First-principles data

## orthorhombic ScMgYSe₄ [Imma]
r2SCAN+rVV10 results
average phonon frequency of the Y atoms: 146 cm-1
average phonon frequency of the Mg atoms: 233 cm-1
average phonon frequency of the Sc atoms: 195 cm-1
average phonon frequency of the Se atoms: 139 cm-1

## K2CdPb [Cmcm]
r2SCAN results
⟨ω_ph⟩: 76 cm-1
Debye temperature from the mean lattice vibrational frequency: 146 K
widest phononic band gap: 9 cm-1
zero-point energy: 14.2 meV/atom
constant-volume specific heat capacity at 298 K: 0.247 J/(g K)

## monoclinic Ti₂In₂O₇ [C2/m]
r2SCAN results
average phonon frequency of the In atoms: 168 cm-1
average phonon frequency of the Ti atoms: 368 cm-1
average phonon frequency of the O atoms: 421 cm-1

## monoclinic Ca₅SrSe₆ [C2/m]
r2SCAN+rVV10 results
average phonon frequency of the Sr atoms: 129 cm-1
average phonon frequency of the Ca atoms: 175 cm-1
average phonon frequency of the Se atoms: 129 cm-1

## PSe [C2/m]
r2SCAN+rVV10 results
average phonon frequency of the P atoms: 289 cm-1
average phonon frequency of the Se atoms: 131 cm-1

## reedmergnerite (NaSi₃BO₈)
r2SCAN results
average phonon frequency of the Na atoms: 168 cm-1
average phonon frequency of the Si atoms: 608 cm-1
average phonon frequency of the B atoms: 830 cm-1
average phonon frequency of the O atoms: 550 cm-1

## monoclinic Ba₃Bi₂P₄O₁₆ [C2/c]
r2SCAN results
average phonon frequency of the Ba atoms: 98 cm-1
average phonon frequency of the Bi atoms: 100 cm-1
average phonon frequency of the P atoms: 627 cm-1
average phonon frequency of the O atoms: 476 cm-1

## monoclinic Tb₃Si₂S₈I [C2/c]
r2SCAN results
average phonon frequency of the Tb atoms: 91 cm-1
average phonon frequency of the Si atoms: 406 cm-1
average phonon frequency of the S atoms: 253 cm-1
average phonon frequency of the I atoms: 77 cm-1

## orthorhombic Ag₂BaSiS₄ [I222]
r2SCAN results
average phonon frequency of the Ag atoms: 68 cm-1
average phonon frequency of the Ba atoms: 80 cm-1
average phonon frequency of the Si atoms: 387 cm-1
average phonon frequency of the S atoms: 239 cm-1

## monoclinic gallium selenide [C2/m]
r2SCAN+rVV10 results
average phonon frequency of the Ga atoms: 173 cm-1
average phonon frequency of the Se atoms: 151 cm-1

## orthorhombic Ni₃Cs₂S₄ [Fmmm]
r2SCAN results
average phonon frequency of the Cs atoms: 62 cm-1
average phonon frequency of the Ni atoms: 206 cm-1
average phonon frequency of the S atoms: 263 cm-1

## monoclinic calcium heptafluorotantalate [P2₁/m]
r2SCAN results
average phonon frequency of the Ca atoms: 176 cm-1
average phonon frequency of the Ta atoms: 199 cm-1
average phonon frequency of the F atoms: 331 cm-1

## CuMgO2 [I41/amd]
r2SCAN results
average phonon frequency of the Cu atoms: 213 cm-1
average phonon frequency of the Mg atoms: 332 cm-1
average phonon frequency of the O atoms: 430 cm-1

## hexagonal AgBaAs [P6₃/mmc]
r2SCAN+rVV10 results
average phonon frequency of the Ba atoms: 85 cm-1
average phonon frequency of the Ag atoms: 93 cm-1
average phonon frequency of the As atoms: 133 cm-1

## Li2CaSiO4 [I-42m]
r2SCAN results
average phonon frequency of the Li atoms: 449 cm-1
average phonon frequency of the Ca atoms: 209 cm-1
average phonon frequency of the Si atoms: 587 cm-1
average phonon frequency of the O atoms: 471 cm-1

## rhombohedral ZnAg₇F₁₂ [R3̄]
r2SCAN results
⟨ω_ph⟩: 177 cm-1
Debye temperature from the mean lattice vibrational frequency: 339 K
widest phononic band gap: 27 cm-1
zero-point energy: 32.9 meV/atom
constant-volume specific heat capacity at 298 K: 0.439 J/(g K)

## tetragonal Ru₂LaAs₂ [I4/mmm]
r2SCAN results
average phonon frequency of the La atoms: 89 cm-1
average phonon frequency of the Ru atoms: 170 cm-1
average phonon frequency of the As atoms: 192 cm-1

## cubic La₆Sb₄O₁₂Te₃ [Fd3̄m]
r2SCAN results
average phonon frequency of the La atoms: 125 cm-1
average phonon frequency of the Sb atoms: 158 cm-1
average phonon frequency of the O atoms: 375 cm-1
average phonon frequency of the Te atoms: 89 cm-1

## orthorhombic K₂FeSO₄F₃ [Pbcn]
r2SCAN+U results
average phonon frequency of the K atoms: 116 cm-1
average phonon frequency of the Fe atoms: 270 cm-1
average phonon frequency of the S atoms: 678 cm-1
average phonon frequency of the O atoms: 504 cm-1
average phonon frequency of the F atoms: 272 cm-1

## orthorhombic KN₃H₈ [C222₁]
r2SCAN+rVV10 results
average phonon frequency of the K atoms: 124 cm-1
average phonon frequency of the N atoms: 426 cm-1
average phonon frequency of the H atoms: 1639 cm-1

## MgInF3 [C2/m]
r2SCAN+rVV10 results
average phonon frequency of the Mg atoms: 360 cm-1
average phonon frequency of the In atoms: 70 cm-1
average phonon frequency of the F atoms: 272 cm-1

## monoclinic Ga₇BN₈ [Cm]
r2SCAN results
average phonon frequency of the Ga atoms: 248 cm-1
average phonon frequency of the B atoms: 591 cm-1
average phonon frequency of the N atoms: 611 cm-1

## tetragonal ZnSrBaN₂ [I4mm]
r2SCAN results
average phonon frequency of the Ba atoms: 103 cm-1
average phonon frequency of the Sr atoms: 111 cm-1
average phonon frequency of the Zn atoms: 182 cm-1
average phonon frequency of the N atoms: 361 cm-1

## trigonal MnZnF₆ [P3̄1c]
r2SCAN+U results
average phonon frequency of the Zn atoms: 183 cm-1
average phonon frequency of the Mn atoms: 385 cm-1
average phonon frequency of the F atoms: 329 cm-1